YAu4 (I4/m) by DFT-r2SCAN → modulus of rigidity 28 GPa, Young's modulus of elasticity 77 GPa
WGaB (Cmcm) by DFT-r2SCAN → modulus of rigidity 142 GPa, Young's modulus of elasticity 358 GPa
Cs3BiO3 (P213) by DFT-r2SCAN → modulus of rigidity 7 GPa, Young's modulus of elasticity 19 GPa
CaTiTeO6 (Pna21) by DFT-r2SCAN → modulus of rigidity 90 GPa, Young's modulus of elasticity 223 GPa